Simulation summary

compound & symmetry & system & method & remark & result \\
\hline
zinc-blende InSb & F-43m & Sr on In's site & DD-RSH-CAM & this method missed its lab check & upper limit of the stable charge-state range 0.00 e; minimum stable charge state -1 e \\
MgZn3Se4 & P-43m & Nb on Zn's site, an ordered alloy & HSE & a charge may not be stable & upper limit of the stable charge-state range 3 e \\
HfZrO4 (hafnium zirconate) & P-1, No. 2 & K_Zr defect, ordered alloy & HSE & a further charge may be stable & upper limit of the stable charge-state range 1 e; minimum stable charge state -3 e \\
cubic InAl3As4 (indium aluminum arsenide) & P-43m, No. 215 & Ir_In defect, ordered alloy & DD-RSH-CAM & a charge may not be stable & upper limit of the stable charge-state range 2 e; minimum stable charge state -2 e \\
alpha-tellurium(IV) oxide & - & Pd_i defect & HSE & a lower state may be missing; a charge may not be stable; a further charge may be stable; this method missed its lab check & upper limit of the stable charge-state range 4 e \\
ceria (CeO2) & Fm-3m & Bi on Ce's site & r²SCAN with HSE06 band edges & a further charge may be stable; this method missed its lab check & upper limit of the stable charge-state range 1 e; minimum stable charge state -1 e \\
tetragonal PbTiO3 & P4mm & interstitial Pd & r²SCAN with HSE06 band edges & a lower state may be missing; a further charge may be stable & upper limit of the stable charge-state range 2 e; minimum stable charge state 0.00 e \\
zircon-type hafnium(IV) silicate & - & K_Hf defect & r²SCAN with HSE06 band edges & a charge may not be stable; a further charge may be stable & upper limit of the stable charge-state range 1 e \\
2H-molybdenum(IV) telluride & - & Ag_i defect & r²SCAN+rVV10 with HSE06 band edges & a lower state may be missing & upper limit of the stable charge-state range 1 e; minimum stable charge state 0.00 e \\
zinc-blende BP & F-43m & Sc on B's site & HSE & a charge may not be stable & upper limit of the stable charge-state range 2 e \\
monoclinic BiSbTe3 & P2/m, No. 10 & Cu_i defect, ordered alloy & r²SCAN+rVV10 with HSE06 band edges & a lower state may be missing; this method missed its lab check & upper limit of the stable charge-state range 1 e; minimum stable charge state 0.00 e \\
1T-hafnium(IV) sulfide & P-3m1, No. 164 & Re_Hf defect & r²SCAN+rVV10 with HSE06 band edges & a charge may not be stable & upper limit of the stable charge-state range 2 e; minimum stable charge state -3 e \\
tetragonal Al2SbAs & P-4m2, No. 115 & Sn_As defect, ordered alloy & HSE & not checked against measurements & upper limit of the stable charge-state range 0.00 e; minimum stable charge state -1 e \\
α-dibismuth tritelluride & - & I_Te defect, at the 3a Wyckoff position with 6 Bi nearest neighbours, average distance 3.27 Å & r²SCAN+rVV10 with HSE06 band edges & a further charge may be stable; this method missed its lab check & upper limit of the stable charge-state range 1 e; minimum stable charge state 0.00 e \\
cubic Al4Sb3As & P-43m, No. 215 & C_i defect, ordered alloy & DD-RSH-CAM & a lower state may be missing; a charge may not be stable; the guest may have taken a host atom's site; this method missed its lab check & upper limit of the stable charge-state range 2 e \\
cubic Zn4SeS3 & P-43m, No. 215 & Li_Zn defect, ordered alloy & r²SCAN with HSE06 band edges & a further charge may be stable; this method missed its lab check & upper limit of the stable charge-state range 0.00 e; minimum stable charge state -1 e \\
ferroelectric lithium metatantalate & R3c, No. 161 & As_i defect & r²SCAN with HSE06 band edges & a lower state may be missing; the guest may have taken a host atom's site & upper limit of the stable charge-state range 5 e \\
stibnite (antimony(III) sulfide) & - & Cl_S defect, at the 4c position, 3 × Sb at ⟨d⟩ = 2.75 Å & HSE & this method missed its lab check & upper limit of the stable charge-state range 1 e; minimum stable charge state -1 e \\
cubic MgZn7Se8 (magnesium zinc selenide) & F-43m, No. 216 & Ir_Zn defect, alloy with ordered site occupancy, 4b crystallographic site with 4 adjacent selenium atoms, 2.47 Å away on average & HSE & a charge may not be stable & upper limit of the stable charge-state range 2 e \\